Simulation summary

r2SCAN+rVV10 predicts that Nb4MoS10 (R3m) has a g(E_F) of 0.44 per eV per atom.

DFT (r2SCAN) predicts that Y5Rh4In (P4/mmm) has a g(E_F) of 0.44 per eV per atom.

DFT (r2SCAN) predicts that Nb2Si (P-62m) has a g(E_F) of 0.98 per eV per atom.

DFT (r2SCAN) predicts that CaThRh4 (F-43m) has a g(E_F) of 0.51 per eV per atom.

r2SCAN+U predicts that Ra2Cu2AmNbO8 (P4/mmm) has a g(E_F) of 0.11 per eV per atom.

DFT (r2SCAN) gives Nb3NiRu2 (Cmmm) a g(E_F) of 0.50 per eV per atom.

DFT (r2SCAN) gives WNiRhPt3 (Cmcm) a g(E_F) of 0.73 per eV per atom.

r2SCAN+rVV10 predicts that ZnGa3Sb4 (I-42m) has a g(E_F) of 0.29 per eV per atom.

DFT (r2SCAN) gives Ba2SrCu2 (P4/mbm) a g(E_F) of 0.51 per eV per atom.

DFT (r2SCAN) predicts that FeNi4Cu (Pmmm) has a g(E_F) of 1.16 per eV per atom.

DFT (r2SCAN) gives VMo5 (Cmmm) a g(E_F) of 0.49 per eV per atom.

DFT (r2SCAN) predicts that Zr2NbAl (Cmcm) has a g(E_F) of 0.74 per eV per atom.